| Compound | Space group | System | Method | Remark | Result |
|---|---|---|---|---|---|
| a single W adatom on one layer of pseudomorphic Ru on Cu(111) | - | - | PBEsol | the added element's arrangement is assumed | distance to the nearest Ru atom (at the easiest hop's saddle) 2.31 Å; height above the clean surface's outermost atom (at the easiest hop's saddle) 1.70 Å; Bader charge (at the easiest hop's saddle) 0.58 e; magnitude of its Hirshfeld spin moment (at the easiest hop's saddle) 0.00 μB |
| diamond-cubic germanium | Fd-3m, No. 227 | Si–As defect pair (Si(Ge)–As(Ge)), C_3v configuration in the +1 charge state, lattice constants fixed at measured values | RPBE | - | mean distance from Si to 3 Ge neighbours (for the defect's Si, 64-site cell, one k-point) 2.407 Å |
| free-standing (-111) slab of monoclinic (P21/c) ZrO₂ with 6 cation layers | - | with 2 H2O taken up on each face, doped with 1 Ti for Zr per 44 Å² cell, dopants in the outermost cation layer | r2SCAN on r2SCAN+rVV10 geometries | the same calculation in r2SCAN+rVV10 missed its lab check | segregation energy from the film's middle (negative if favorable) -0.186 eV per Ti |
| Mo((CH3)3CN)2 adsorbed on Mo/Si-terminated tetragonal MoSi2(110) | - | - | rev-vdW-DF2 | - | shortest bond from adsorbate Mo to surface Si 2.36 Å; shortest bond from adsorbate Mo to surface Mo 2.85 Å; shortest bond from adsorbate N to surface Mo 2.02 Å; longest C-C bond length within the adsorbate 1.54 Å; longest Mo-N bond length within the adsorbate 1.99 Å; C-N bond length within the adsorbate 1.47 Å |
| Si (elemental silicon) | Fd-3m, No. 227 | selenium impurity on a silicon site at a pure-edge Lomer dislocation, Burgers vector 1/2⟨110⟩, line along ⟨110⟩, glide plane (001), core structure: 5/7 ring, one defect per 15.4 Å of line | r2SCAN | not checked against measurements; the crystal between the cell's cores is strongly sheared | transition level above the bulk valence band (+1/0, at the core) 0.34 eV; transition level above the bulk valence band (+2/+1, in the bulk) 0.23 eV; transition level above the bulk valence band (+1/0, in the bulk) 0.58 eV |
| the reaction SiI3CH3* → SiI2CH3* + I* on Mo(110) | - | - | harmonic transition-state theory on RPBE//rev-vdW-DF2 | it probably has a faster way to split; no saddle, as the path falls straight to the products; a reactant or product has no intact minimum; further bonds break past the saddle | log10 of the backward rate constant in s⁻¹ (300 °C, per site at unit coverages) -4.9 |
| In-Zn-O in the amorphous phase (In:Zn at. ratio 1:2) | - | O atom (neighbours Zn at 1.94 Å (which has 4 O), Zn at 1.95 Å (4 O), Zn at 2.06 Å (4 O), In at 2.07 Å (5 O)), defect-free quenched configuration #6, spectral broadening 1 eV, measured ZnO peak used as the energy calibration standard | r2SCAN with half a core hole | such values missed their lab check; a learned potential made the glass | onset of the O K-edge absorption (where the cross-section reaches 0.25 Mb) 531.90 eV; centroid of the O K-edge absorption (over 528 to 548 eV) 538.94 eV; peak energy of the O K-edge absorption (1st of 2 peaks) 537.6 eV; peak energy of the O K-edge absorption (2nd of 2 peaks) 543.7 eV |
| gas-phase dissociative electron attachment e⁻ + Nb(O)HEt2 → Nb(O)HEt⁻ (rearranged) + C2H5 | - | - | CCSD(T)//ωB97X-D3(BJ) | not checked against measurements; some of this molecule's thresholds have a large triples correction | thermochemical threshold energy at 0 K 1.90 eV |